DFT results

Formula & Space group & System & Functional & Remark & Result \\
\hline
gaseous InMe3(OMe2) & - & name: (dimethyl ether)trimethylindium & ωB97M-V//ωB97X-D3(BJ) & the ion is at best metastable & In 5p share of the extra electron's orbital in the fragmented anion 56 %; In 5s share of the extra electron's orbital in the fragmented anion 18 %; C 2p share of the extra electron's orbital in the fragmented anion 9 %; H 1s share of the extra electron's orbital in the fragmented anion 7 %; share of the extra electron's orbital in the fragmented anion that lies outside the free atoms' occupied shells 7 %; root-mean-square radius of the extra electron's orbital in the fragmented anion 2.4 Å \\
unsupported (100) nanosheet of 8 cation layers taken from cubic rock-salt MgO (Fm-3m) & - & 2×2 cell, with 2 × (O replaced by 2 F) on each face per 35 Å² cell & one-shot HSE06 on r2SCAN+rVV10 orbitals and geometries & not checked against measurements; the k-mesh can miss a band edge & electron affinity (from the bulk band edge, mean of both faces) 0.69 eV \\
InGaZnO4 & P2/m & Hf on In's site next to interstitial O, with its cations ordered, in its lowest form at each charge & r2SCAN & not checked against measurements & lowest principal value of the elastic dipole (positive if it expands the crystal) (charge -1, Fermi level at the valence band top) -2.0 eV; middle principal value of the elastic dipole (positive if it expands the crystal) (charge -1, Fermi level at the valence band top) 3.9 eV; highest principal value of the elastic dipole (positive if it expands the crystal) (charge -1, Fermi level at the valence band top) 10.1 eV \\
polar Pca2_1 ZrO$_2$(001) slab between the N faces of two WN(0001) electrodes shorted together & - & 8 cation layers thick, NiAs-type WN strained to match the film, abrupt interfaces, single domain, polarization referenced to cubic fluorite & r2SCAN+rVV10 & not checked against measurements; the electrode is strained by up to 6.8%; an electrode reconstructed & out-of-plane polarization in the film's middle as a share of the bulk's 141 % \\
gas-phase dissociative electron attachment e⁻ + InCl2(NMe2) → InCl(NMe2) + Cl⁻ & - & - & r2SCAN-D4//ωB97X-D3(BJ) & not checked against measurements & thermochemical threshold energy at 0 K 0.02 eV \\
gas-phase ion-pair formation e⁻ + Te(OH)(OMe) → Te(OMe)⁺ + OH⁻ + e⁻ & - & - & r2SCAN-D4//ωB97X-D3(BJ) & not checked against measurements & thermochemical threshold energy at 0 K 9.40 eV \\
amorphous phase of In-Ga-Zn-O with 2:1:2 cation stoichiometry & - & O atom (bonded to 2 In, 1 Ga and 1 Zn; 3.22 Å from the defect) at an O vacancy holding one H (charge -1; as H on metal; the missing O was bonded to 3 In and 1 Ga; nearest metals Ga at 1.6 Å, In at 2.2 Å, In at 2.4 Å, In at 2.5 Å and Ga at 3.4 Å) & r2SCAN & such values missed their lab check; a learned potential made the glass; the structure isn't a minimum in HSE06; it may ionize in a larger cell; metals trap two of the electrons, and in HSE06 such forms are almost never as stable as charge +1 & quadrupole coupling C_Q of ¹⁷O 2.21 MHz; field-gradient asymmetry η 0.30 \\
the gas-phase dissociation GeCl2(NH3)⁺ → GeCl(NH3)⁺ + Cl & - & - & ωB97M-V//ωB97X-D3(BJ) & not checked against measurements & dissociation energy at 0 K 1.73 eV \\
the reaction SiH3* → SiH2* + H* on Si-terminated tetragonal MoSi2(112) & - & - & optB88-vdW//rev-vdW-DF2 & not checked against measurements & reaction energy (each species adsorbed separately) -0.28 eV \\
first intermediate in the aqueous cleavage of the Si-O bond of SiF3-OSiH3 (a cluster model of SiO2) by water (helped by F⁻) & - & 3 further explicit waters, etchant at 1 mol/L, associative path; at this point: adduct & B3LYP-D4/C-PCM & - & Si-O distance (bond to the leaving group) 1.647 Å \\
α-quartz silica & - & substitutional As impurity at the Si site complexed with interstitial F, charge +1, spin 1/2, about C1 symmetry, nucleus: F with 1 O at 1.93 Å, part of the defect and with the most spin & r2SCAN on HSE06 geometries & - & net spin on the atom (in its Voronoi cell) 0.501 electrons \\
solid Sn(C7H11N2)2 (C7H11N2 has SMILES CN(C)Cc1ccc[n-]1) & - & molecular crystal in the P21/c structure, primitive cell of 4 formula units & rev-vdW-DF2 & - & mean Sn-N bond length 2.384 Å; shortest intermolecular C-H contact 2.72 Å; shortest intermolecular C-C contact 3.36 Å; shortest intermolecular H-H contact 2.23 Å; shortest intermolecular Sn-C contact 3.84 Å \\
cristobalite-like germanium diselenide & No. 122 & interstitial F & HSE06 & a lower state may be missing; this method missed its lab check & highest stable charge 1 e; lowest stable charge -1 e \\
SiH$_2$ adsorbed on OH-terminated amorphous HfO$_2$ (6.7 OH nm⁻²) & - & coverage 0.84 per nm², reacted: SiOH3 (with OH from the surface, on O) & HSE06-D3//r2SCAN+rVV10 & not checked against measurements; one small patch, and a learned potential made the glass; other products may be lower & reactive adsorption energy from the gas (negative if exothermic) -1.19 eV \\
amorphous Al$_2$O$_3$ film surface with an areal OH density of 7.2/nm² & - & reaction [C5H7O2]* + MoO2Cl2 → Cl* + [C5H7O2]MoO2Cl* at a full inhibitor layer of acetylacetone (enol) (bound by Hacac + OH* → C5H7O2* + H2O; 3.6 per nm²), slab cell with a surface area of 1.11 nm² & r2SCAN+rVV10 & not checked against measurements; from a constrained structure, not a true saddle; one patch of a glass that a learned potential made; the slab has a lower form & transition-state energy (relative to the separated reactants) 0.78 eV; activation barrier (from the adsorbed state) 1.20 eV \\
amorphous In-Zn-O with In:Zn = 1:1 & - & In atom (bonded to 6 O; 3.67 Å from the defect) at interstitial H (charge -1; as H on metal; nearest metals Zn at 1.7 Å, In at 1.8 Å, Zn at 2.5 Å, In at 2.8 Å and Zn at 3.3 Å) & r2SCAN & not checked against measurements; a learned potential made the glass; usually not the lowest form at this charge; without the cell's charged background, about 0.2 eV higher per unit of positive charge; with the core hole its sign may differ & initial-state In 1s binding-energy shift (relative to its element's mean in the defect-free film) -0.29 eV; initial-state In 1s binding-energy shift (relative to the same atom without the defect) -0.02 eV \\
gas-phase reaction AlH2(N(CH3)2) → AlH3 + CH3NCH2 & - & - & RPBE//PBE0-D3(BJ) & the same calculation in ωB97M-V missed its lab check & reaction enthalpy at 298 K 158.1 kJ/mol \\
diamond-cubic Ge & Fd-3m & Bi on Ge's site next to a vacancy of Ge, net spin 2 μB at charge -1 and 1 μB at charge -2 & r2SCAN & the spin is unsure; depends on the cell's size; from an extrapolated curve; such barriers missed their lab check, and real ones can be far lower & classical capture barrier from the configuration-coordinate curves (electron capture at charge -1) 0.27 eV; classical capture barrier from the configuration-coordinate curves (hole capture at charge -2) 1.39 eV \\
romarchite (tin monoxide) & - & substitutional Mo impurity at the Sn site & r2SCAN+rVV10 with HSE06 band edges & this method missed its lab check & highest stable charge 1 e; lowest stable charge 0.00 e \\
W (tungsten) & No. 229 & N_i at the 71° mixed 1/2⟨111⟩ dislocation, 1/2⟨111⟩(110) slip system, dislocation line along ⟨111⟩, one defect every 8.2 Å along the dislocation & PBEsol & the same calculation in r2SCAN missed its lab check & binding energy to the dislocation (positive if they attract) 2.10 eV \\
4H-silicon carbide & - & substitutional P impurity at the Si site complexed with a C self-interstitial, 4H polytype, charge 0, Cs symmetry, local vibrational mode: the 3rd highest of 4, mostly of atoms other than the defect's C and P, in a phonon gap & HSE06 at r2SCAN's lattice & its lab check passed, but had no case like this & harmonic wavenumber 726 cm-1 \\
β-Si3N4 & P63/m & C on Si's site, charge 0, Cs symmetry & HSE06 at r2SCAN's lattice & - & mean distance from C to 4 N neighbours (for the defect's C) 1.531 Å \\
gas-phase oxidative addition Ir(EtCp) + H2 → IrH2(EtCp) & - & - & ωB97M-V//ωB97X-D3(BJ) & this method missed its lab check on transition metals' reaction enthalpies; strong spin-orbit coupling is left out & reaction enthalpy at 298 K -263.4 kJ/mol; Gibbs energy of reaction at 100 °C and 1 bar -212.7 kJ/mol; Gibbs energy of reaction at 200 °C and 1 bar -198.9 kJ/mol; Gibbs energy of reaction at 300 °C and 1 bar -184.9 kJ/mol; Gibbs energy of reaction at 400 °C and 1 bar -170.9 kJ/mol \\
gas-phase dissociation n-C3F7OCH3⁻ (in loosely held pieces) → CF3CF2CF2OCH2 + H⁻ & - & parent molecule: heptafluoropropyl methyl ether & ωB97M-V//ωB97X-D3(BJ) & not checked against measurements & dissociation energy at 0 K 4.25 eV \\
gaseous HfBr(OMe)3 & - & - & PBE0-D3(BJ) & - & Hf-Br distance (centre to ligand) 2.526 Å; Hf-O distance (centre to ligand) 1.896 Å; intrinsic atomic orbital charge on the central Hf 1.47 e; Bader charge on the central Hf 2.60 e \\
polar Pca2₁ Hf$_{0.5}$Zr$_{0.5}$O$_2$ containing Gd on 6.25% of cation sites together with compensating O-site vacancies on 1.56% of O sites & - & coherent with the (111) plane of the polar phase at -1% biaxial strain, in its own most stable orientation, one SQS supercell (Hf$_{15}$Zr$_{15}$Gd$_2$O$_{63}$) & r2SCAN+rVV10 & - & mean Bader charge of Gd 2.19 e; mean Bader charge of Hf 2.73 e; mean Bader charge of Zr 2.68 e; mean Bader charge of O -1.36 e \\
Hf$_2$Si$_2$O$_5$N$_2$ in the amorphous state & - & reaction Si-N + HF → Si-F + H-N of one molecule with one Si-N bond, at one 1.78 Å bond picked for a low transition state and for a low product, with the attacked Si bonded to 3 O and 1 N, and the leaving N to 3 Si at angles of 116° and 120° to the bond & rev-vdW-DF2 on r2SCAN+rVV10 geometries & the same calculation in r2SCAN+rVV10 missed its lab check on reaction energies; a learned potential made the glass; the search is unsure in glasses with a metal; the molecule splits at another bond first & reaction energy (from the free gas and the empty glass, negative if favourable) -2.24 eV \\
gaseous BMe2(OH2) & - & name: aquadimethylboron & r2SCAN-D4//ωB97X-D3(BJ) & not checked against measurements & vertical ionization energy 6.10 eV; adiabatic ionization energy 4.75 eV; adiabatic electron affinity (the anion is in loosely held pieces) 0.29 eV; anion vertical detachment energy (the anion is in loosely held pieces) 0.73 eV \\
HfF$_4$ (amorphous) & - & top Hf atom (originally bonded to 6 F) carrying 2 CH3 (the surface has 2 F fewer), A = 1.39 nm² per surface cell & r2SCAN+rVV10 & one site of one small amorphous model & Bader charge of the Hf atom 2.61 e; total Bader charge of the ligands -1.00 e; outward displacement of the Hf atom 0.09 Å; length of the Hf atom's shortest bond to the surface 2.06 Å; number of the Hf atom's remaining bonds to the surface 4 \\
Si–Si bond rupture in aqueous medium with F⁻ as the etching species (silicon represented by the cluster Si(OH)$_3$–SiH$_3$) & - & 3 additional explicit water molecules, 1 M etchant, associative mechanism & ωB97M-V/SMD//B3LYP-D4 & this method missed its lab check & electronic energy of the reactant complex relative to the separated reactants -60.2 kJ/mol; electronic energy of the first transition state relative to the separated reactants (Si-F forms) -36.3 kJ/mol; electronic energy of the first intermediate relative to the separated reactants (adduct) -51.9 kJ/mol; electronic energy of the second transition state relative to the separated reactants (Si-Si breaks) -24.0 kJ/mol; electronic energy of the second intermediate relative to the separated reactants (with the bond broken and a new group on the center) -42.0 kJ/mol; electronic energy of the third transition state relative to the separated reactants (H transfer) -31.3 kJ/mol \\
(111) generalized stacking fault at the midpoint of the 1/6[11$\bar{2}$] shear in an fcc Ag$_{0.833}$Zn$_{0.167}$ random solid solution & - & without solute segregation & r2SCAN & rough & expansion normal to the fault 0.07 Å \\
TiN(111), with a full layer of F in the places of the next N & - & surface Ti atom (bonded to 3 N and 3 F; 1.3 Å below the surface's top heavy atom; one of 12 alike) & r2SCAN on r2SCAN+rVV10 geometries & an idealized termination & Bader charge of Ti (ground state) 1.77 e; Bader charge of Ti (with the core hole, counting its charge) 1.40 e \\